First-principles data

Task: estimate the PW6B95-D3(BJ)//ωB97X-D3(BJ) result for the gas-phase encounter complex of Al(CH3)3 and HOSiH2OSiH2OH leading to Al(OSiH2OSiH2OH)(CH3)2 and CH4 (singlet; path: proton relay through the neighboring OH; second reactant: a molecular model of a pair of neighbouring silanols; surface modeled: silica) (remark: not checked against measurements).
Answer: ΔH(298 K) relative to separated reactants -77.4 kJ/mol

Q: What does scalar-relativistic r2SCAN give for the Ti–Cr pair (neutral atoms, isolated) (lowest electronic state found, positive if the Cr end is positive)?
A: The electric dipole moment μ(r = 0.2 Å) is 0.82 D, the electric dipole moment μ(r = 0.25 Å) is -1.26 D, the electric dipole moment μ(r = 0.3 Å) is -1.38 D, the electric dipole moment μ(r = 0.35 Å) is -1.46 D, the electric dipole moment μ(r = 0.4 Å) is -1.52 D and the electric dipole moment μ(r = 0.45 Å) is -1.59 D.

Task: estimate the PBEsol + dilute-defect thermodynamics result for Si vacancy in ScSi (Cmcm) (remark: not checked against measurements; it's magnetic in only some functionals).
Answer: effective defect formation energy in the stoichiometric compound at low temperature 2.26 eV

Q: What does binary-encounter-Bethe (BEB) theory on Hartree-Fock orbitals with an ωB97M-V threshold give for gaseous PdI (name: palladium monoiodide) (remark: not checked against measurements; its ionization threshold is unsure; Hartree-Fock's electronic state may differ from DFT's)?
A: The 10 eV total electron ionisation (EI) cross-section is 0.775 Å², the 12 eV total electron ionisation (EI) cross-section is 2.15 Å², the 15 eV total electron ionisation (EI) cross-section is 4.09 Å², the 20 eV total electron ionisation (EI) cross-section is 6.74 Å², the 30 eV total electron ionisation (EI) cross-section is 9.65 Å² and the 50 eV total electron ionisation (EI) cross-section is 11.3 Å².

Q: What does transition-state theory on RPBE//r2SCAN+rVV10 give for the etch step (*O)GeF3 + H2O(g) → *OH + GeF3(OH)(g) (H2O breaking the last Ge-O back bond; once the site has reacted with 2 HF; Ge in place of the reacting Si atom; the site also has a dative bond to *OH) on α-cristobalite SiO2(101) surface with 4.9 single silanols/nm² (1.63 nm² cell) (remark: r2SCAN+rVV10 missed its lab check on barriers; the products lie above the transition state)?
A: The log10 of the reaction rate per free site in s⁻¹ from the gas phase at 1 Torr and 25 °C is -11.3, the log10 of the reaction rate per free site in s⁻¹ from the gas phase at 1 Torr and 250 °C is -6.0 and the log10 of the reaction rate per free site in s⁻¹ from the gas phase at 1 Torr and 600 °C is -3.0.

Task: estimate the HSE06 on r2SCAN geometries result for an In atom (bonded to 6 O at 2.14 to 2.28 Å) in In2O3 in the amorphous phase (defect-free, quenched sample 3) (remark: such values missed their lab check, which had only other elements; a learned potential made the glass).
Answer: indium-115 quadrupolar coupling C_Q 124 MHz

Task: estimate the ωB97X-D3(BJ) result for gaseous Rh(SiH3)(cod) (cod: 1,5-cyclooctadiene).
Answer: molecular dipole moment 4.22 D

Q: What does r2SCAN+rVV10 give for Y+Nb co-substituted HfO2 with the tetragonal P42/nmc structure (cation-site fractions: 6.25% Y, 6.25% Nb) (stress-free, one quasi-random Hf28Y2Nb2O64 cell) (remark: the tetragonal cell is distorted, and is tetragonal only on average; the cell is held, and may deform if free)?
A: The effective polar vibrational mode frequency is 188 1/cm.

Q: What does optB86b-vdW give for a heterobilayer with HfS2 on top of polar CuInP2S6 (√3×√3 on 1×1 cells, rotated by 30°, the polar layer strained to fit, the polar layer's dipole away from HfS2, which lies on its side without the Cu) (remark: not checked against measurements)?
A: The E_VBM − E_vac (top side) is -6.488 eV and the conduction-band minimum (CBM) measured from the upper-surface vacuum level is -5.315 eV.

Task: estimate the LDA + Landauer transport result for Co substituting for Si at the Σ3 (112)[1-10] symmetric tilt grain boundary in fluorite CoSi2 (0.96 solute atoms per nm²) (remark: the same calculation in r2SCAN missed its lab check on pure metals' clean boundaries; what a magnetic solute adds depends strongly on the functional; the functionals differ on the solute's moment; may not be converged).
Answer: spin-up resistance-area product 3.24 fΩ m² and RA of the spin-down channel alone 3.18 fΩ m²

Q: What does r2SCAN+rVV10 give for the 180° domain wall parallel to (10-10) in Al0.574Zn0.213Hf0.213N (wurtzite, P6_3mc) (the zigzag inversion boundary IDB*, one random arrangement of 216 sites)?
A: The single-domain lattice parameter a is 3.242 Å and the lattice parameter c of a single domain is 5.082 Å.

Q: What does LDA give for polar orthorhombic (Pca21) Hf0.5Zr0.5O2 with Ba on 6.25% of the cation sites and compensating vacancies on 3.12% of the O sites ((001) film at -2% biaxial strain, one quasi-random Hf15Zr15Ba2O62 cell, single domain, axis 1 the long one and 3 along the polarization as counted from fluorite) (remark: not checked against measurements)?
A: The e31 is -0.69 C/m², the e32 is -1.99 C/m², the e15 is -0.01 C/m² and the e24 is 0.63 C/m².

Q: What does RPBE//r2SCAN+rVV10 give for H-passivated Si(111) slab, one H per top Si atom, with 10.4 H per square nanometre adsorbed on it (1.15 nm² cell) (remark: a rebuilt layer, which a real surface needn't reach; r2SCAN+rVV10 missed its lab check on level shifts)?
A: The vacuum level offset between the modified and unmodified surfaces (modified minus unmodified), referenced to the bulk-like region of the slab is -0.01 eV.

Task: estimate the LAK on r2SCAN geometries result for SnO2 (space group P42/mnm) with 3.12% of the Sn atoms replaced by Zr (8.6×10²⁰ cm⁻³) (periodic array of neutral dopants, at the undoped r2SCAN lattice, no spin-orbit coupling) (remark: the same calculation in HSE06 missed its lab check).
Answer: calculated ΔEg on doping (host-like band edges) 0.134 eV

Q: What does HSE06 give for a pair made of antisite Zn on the Ga sublattice and the O vacancy (Zn_Ga–V_O) in monoclinic InGaZnO4 (P2/m) (with its cations ordered, on the O site with 2 Ga + 2 Zn neighbours at a mean 1.99 Å, net spin 1 μB at charge 0 and 0 μB at charge -1) (remark: one charge is never the lowest (negative U))?
A: The total mass-weighted distortion ΔQ (0/-1) is 4.59 amu^½ Å and the ΔR_max between charge states 0 and -1 is 0.29 Å.

Task: estimate the transition-state theory on PBEsol with r2SCAN+rVV10's prefactor result for Ru/Cu(110) (single adatom, 1.5% biaxial tensile strain) (remark: not checked against measurements; the adatom is metastable, as it's lower once it enters or rearranges the surface).
Answer: hopping rate per path in the easiest direction at 25 °C 130000 s⁻¹, hopping rate per path in the easiest direction at 100 °C 3.9e+06 s⁻¹, hopping rate per path in the easiest direction at 250 °C 1.8e+08 s⁻¹ and hopping rate per path in the easiest direction at 400 °C 1.5e+09 s⁻¹

Q: What does transition-state theory on rev-vdW-DF2//r2SCAN+rVV10 give for the reaction N-H* + Si2H6 → N-SiH3* + SiH4 on a-Si2N2O with NH2, OH and NH surface densities of 1.7, 3.4 and 3.4 nm⁻² (1.18 nm² cell, gas at 10 Pa) (remark: this method missed its lab check on sticking probabilities; its edge-sharing tetrahedra may be unusually reactive; one patch of a glass that a learned potential made; the slab has a lower form; with estimated vibrations)?
A: The log10 of the net rate per site in s⁻¹ at 150 °C, ignoring competing reactions is -14.4, the log10 of the net rate per site in s⁻¹ at 250 °C, ignoring competing reactions is -11.5, the log10 of the net rate per site in s⁻¹ at 350 °C, ignoring competing reactions is -9.6 and the log10 of the net rate per site in s⁻¹ at 450 °C, ignoring competing reactions is -8.1.

Q: What does HSE06 give for a pair made of B on the Ge site and the Si vacancy (B_Ge–V_Si) in zinc-blende Si0.5Ge0.5 (an ordered alloy, in its lowest form at each charge) (remark: not checked against measurements)?
A: The minimum eigenvalue of the elastic dipole tensor P(q = +1), electron chemical potential at the VBM (positive for a defect that expands the host) is -14.8 eV, the second-largest principal value of the elastic dipole tensor Pij at q = +1 with the Fermi level at the valence band edge (positive sign for expansion) is -14.8 eV and the P1 in the +1 charge state for EF = Ev (elastic dipole principal values ordered P1 ≥ P2 ≥ P3, positive for dilatation of the crystal) is -0.1 eV.

Task: estimate the DD-PBE0 result for N_O in amorphous In-Ga-Zn-O (In:Ga:Zn = 1:3:2) (at an O site originally bonded to Ga at 1.85 Å, In at 2.06 Å, In at 2.12 Å, Zn at 2.47 Å) (remark: a learned potential made the glass; not checked against measurements, and a related check on crystals missed; one site in one model).
Answer: incorporation energy of ½N2 into the O vacancy (initial charge 0, final charge -1, Fermi energy at the CBM, negative if exothermic) -0.24 eV and incorporation energy of ½N2 into the O vacancy (initial charge +2, final charge -1, Fermi energy at the CBM, negative if exothermic) -2.41 eV

Task: estimate the ωB97M-V/C-PCM//B3LYP-D4 result for the aqueous cleavage of the Ta-N bond of TaO(OH)2-NHTaO(OH)2 (a cluster model of the oxidised surface of a nitride of Ta) by H3PO4 (3 further explicit waters, etchant at 1 mol/L, a path on which the metal first binds the new group) (remark: this method missed its lab check; the change with temperature is unreliable; the metal has fewer neighbors than in many solids, so may react far more easily than its film; the metal may hold too few waters; ωB97M-V's barriers on metals are below measured ones; forms with a further bridge, which can be much lower, were left out).
Answer: log₁₀(k_TST/s⁻¹) per bond (80 °C, [etchant] = 1 M) -0.6 and log₁₀(k_TST/s⁻¹) per bond (160 °C, [etchant] = 1 M) 2.0

Q: What does r2SCAN+rVV10 give for the reaction MoO2(acac)2 → C10H13MoO6* + H* (by C-H scission; MoO2(acac)2 = bis(acetylacetonato)dioxomolybdenum) at a full inhibitor layer of bis(dimethylamino)dimethylsilane (bound by SiMe2(NMe2)2 → SiC6H17N2* + ½ H2; 2.0 per nm²), less one molecule per cell, on Mo(110) (clean surface) (1.54 nm² cell)?
A: The Bader charge of the reacting Mo atom at the transition state is 0.23 e, the Bader charge of the reacting C atom at the transition state is -0.22 e and the Bader charge of the reacting H atom at the transition state is -0.19 e.

Task: estimate the scalar-relativistic r2SCAN result for the Ge–Cd pair (neutral atoms, isolated) (lowest electronic state found, relative to the separate atoms) (remark: not checked against measurements).
Answer: E_int at R = 2.4 Å -0.801 eV

Q: What does a mean-field microkinetic model on r2SCAN+rVV10//rev-vdW-DF2 (worse than guessing on published processes) give for thermal ALD growth of NiSi2 on the Si-terminated NiSi2(111) surface from sequential pulses of the diazadiene complex Ni(iPr-dad)2 and then SiH4 (doses: 10 Pa for 2 s then 100 Pa for 10 s, with 5 s purges, iPr-dad: 1,4-diisopropyl-1,4-diazabutadiene) (remark: this model missed its lab check; growth from the precursor alone may be false; the model has no sink for the precursor's carbon, so any that stays limits growth; self-limited growth, with solid C favoured)?
A: The net growth per cycle (GPC) of Ni at 400 °C is 0.18 atoms/nm² and the net growth per cycle (GPC) of Si at 400 °C is 0.35 atoms/nm².

Task: estimate the LAK + Boltzmann transport with a constant mean free path result for Fe3Al2Si4 (Cmcm) (r2SCAN structure, axes a < c < b) (remark: the same calculation in r2SCAN missed its lab check; so anisotropic that a polycrystal's value can lie far from the mean; numerically unsure, as it hardly conducts in one direction).
Answer: single-band carrier concentration at 295 K from the absolute value of the mean RH 0.215 ×10²² cm⁻³

Task: estimate the transition-state theory with Eckart tunneling on PBE0-D3(BJ)//ωB97X-D3(BJ) result for the gas-phase reaction SiCl(CH3)3 + Si(OOH)(OSiH3)3 → Si(CH3)3(OOSi(OSiH3)3) + HCl (second reactant: a molecular model of a hydroperoxide; surface modeled: silica) (remark: not checked against measurements).
Answer: log10 k_HPL at 100 °C (k in cm³/molecule/s) -30.3, log10 k_HPL at 200 °C (k in cm³/molecule/s) -27.4, log10 k_HPL at 300 °C (k in cm³/molecule/s) -25.5 and log10 k_HPL at 400 °C (k in cm³/molecule/s) -24.2

Q: What does GGA-PBEsol give for wurtzite Al0.67Sc0.33N with P on 8.33% of the anion sites (stress-free, one quasi-random Al32Sc16P4N44 cell, single domain) (remark: not checked against measurements)?
A: The e33 is 1.98 C/m², the e31 is -0.63 C/m², the e15 is -0.24 C/m² and the effective piezoelectric stress coefficient e31,f of a clamped film is -1.65 C/m².

Q: What does HSE06 give for Ta2OsB2 (P4/mnc) (r2SCAN structure)?
A: The areal ballistic conductance for transport normal to the (001) plane is 0.414 ×10¹⁵ S/m², the areal ballistic conductance for transport normal to the (100) plane is 0.399 ×10¹⁵ S/m², the areal ballistic conductance for transport normal to the (110) plane is 0.391 ×10¹⁵ S/m², the areal ballistic conductance for transport normal to the (101) plane is 0.411 ×10¹⁵ S/m² and the areal ballistic conductance for transport normal to the (111) plane is 0.409 ×10¹⁵ S/m².

Q: What does r2SCAN + transition-state theory with a kT/h prefactor give for an unsaturated Si bond (backing atoms Ge, Ge, O) in the vicinity of the boundary between HfO2/SiO2 and Si0.75Ge0.25(001) constrained to the Si in-plane lattice parameter (0.4 Å into the Si0.75Ge0.25 from interface 4, the lower (001) face of Si0.75Ge0.25 against SiO2, total charge 0, reaction: Si• + H2O → Si-OH + H) (remark: one path at one site in one model; the released atom ends up bonded, not free; not checked against measurements)?
A: The log10 of the forward rate constant (s⁻¹) from the ZPE-corrected barrier at 125 °C is -6.7 and the log10 of the forward rate constant (s⁻¹) from the ZPE-corrected barrier at 400 °C is 1.6.

Q: What does transition-state theory on r2SCAN-D4//PBE0-D3(BJ) give for the gas-phase reaction BMe2(OtBu) → BMe2(OH) + Me2C=CH2 (remark: not checked against measurements)?
A: The log10 of the high-pressure-limit unimolecular rate constant k∞ in s⁻¹ at 200 °C is -8.1, the log10 of the high-pressure-limit unimolecular rate constant k∞ in s⁻¹ at 300 °C is -4.2 and the log10 of the high-pressure-limit unimolecular rate constant k∞ in s⁻¹ at 400 °C is -1.5.

Q: What does r²SCAN give for InGaZnO4 (R3m) with Zr on 25% of the Zn sites (3.1×10²¹ cm⁻³) (crystal with Ga and Zn in separate layers, periodic array of neutral dopants, at the undoped r2SCAN lattice, no spin-orbit coupling) (remark: not checked against measurements; the valence band edge is ill-defined)?
A: The shift on doping of the fourth-lowest level into which the valence band edge splits is 5.475 eV and the spectral weight of the fourth-lowest level into which the valence band edge splits is 8.0 %.

Task: estimate the ωB97M-V//ωB97X-D3(BJ) result for the process e⁻ + P(CF3)2 → P(CF3) + CF3⁻ (dissociative attachment, gas phase) (remark: not checked against measurements).
Answer: 0 K thermochemical threshold energy 1.04 eV

Q: What does r²SCAN give for V_O-mediated F_O diffusion in monoclinic Ga2O3 (path: the lowest for long-range travel along one line, charge +3) (remark: the pair may not be bound; a rival form or path lies close; not checked against measurements)?
A: The volume of migration, defined as +∂Em/∂p is -3.1 Å3, the strain derivative of the migration barrier for biaxial strain in the (001) plane (tensile positive) is 83 meV/% and the strain derivative of the migration barrier for uniaxial stress along [100] (tensile strain positive) is 115 meV/%.